DFT results

Within ωB97M-V/SMD//B3LYP-D4, the first transition state in the aqueous cleavage of the Si-C bond of Si(OSiH3)2(OH)-CH3 (a cluster model of a low-k organosilicate) by water (helped by NH3) (3 further explicit waters, etchant at 1 mol/L, associative path; at this point: Si-O forms and H transfer) is found to have a Si(central)–C(leaving) Wiberg index of 0.79, an IAO atomic charge at the Si centre of 1.76 e, a q_IAO(leaving C) of -0.91 e and a Wiberg bond order (WBO) of the forming silicon–oxygen bond of 0.38.
the first transition state for breaking the Si-C bond of Si(OH)2F-CH3 (SiCOH low-k cluster model) with H3PO4 in aqueous solution (3 further explicit waters, etchant at 1 mol/L, associative path; at this point: Si-O forms) was studied in ωB97M-V/SMD//B3LYP-D4, where its Si(central)–C(leaving) Wiberg index equals 0.82, its IAO atomic charge at the Si centre equals 1.86 e, its q_IAO(leaving C) equals -0.93 e and its Wiberg bond order (WBO) of the forming silicon–oxygen bond equals 0.20.
Within ωB97M-V/SMD//B3LYP-D4, the first transition state for breaking the Si-C bond of Si(OH)3-CH3 (SiCOH low-k cluster model) with OH⁻ in aqueous solution (2 further explicit waters, etchant at 1 mol/L, associative path; at this point: Si-O forms) is found to have a Si(central)–C(leaving) Wiberg index of 0.77, an IAO atomic charge at the Si centre of 1.79 e, a q_IAO(leaving C) of -0.93 e and a Wiberg bond order (WBO) of the forming silicon–oxygen bond of 0.23.
the second transition state in the aqueous cleavage of the Si-C bond of Si(OSiH3)2(OH)-CH3 (a cluster model of a low-k organosilicate) by two HF (3 further explicit waters, etchant at 1 mol/L, its parts already together, associative path; at this point: Si-C breaks and 2 H transfers) was studied in ωB97M-V/SMD//B3LYP-D4, where its Si(central)–C(leaving) Wiberg index equals 0.44, its IAO atomic charge at the Si centre equals 1.87 e and its q_IAO(leaving C) equals -0.86 e.
the first transition state in the aqueous cleavage of the Si-C bond of SiH-CH2 at a corner of the cage Si4(CH2)6, whose other corners bear H (a cluster model of SiC) by OH⁻ (3 further explicit waters, etchant at 1 mol/L, direct path with no adduct; at this point: Si-O forms and Si-C breaks) was studied in ωB97M-V/SMD//B3LYP-D4, where its Si(central)–C(leaving) Wiberg index equals 0.18, its IAO atomic charge at the Si centre equals 1.34 e, its q_IAO(leaving C) equals -1.20 e and its Wiberg bond order (WBO) of the forming silicon–oxygen bond equals 0.60.